DFT results

crystal & symmetry & system & functional & remark & mean atomic volume [Å³ per atom] \\
\hline
Ti₂S₄Br₃Cl & P1, #1 & - & HSE06+D3(BJ) & - & 22.2 \\
PtTa & Cmcm, #63 & +1.5% biaxial strain in the (010) plane & PET-OMAD-S (machine-learned potential) & - & 16.5 \\
ordered Cs₁.₅Li₁.₅Sb & R3̄m, #166 & - & WC & - & 38.0 \\
wolframite-type nickel molybdate & P2/c, #13 & +1.2% uniaxial strain along [100] & DFT-HSE06 & not the ground state & 10.6 \\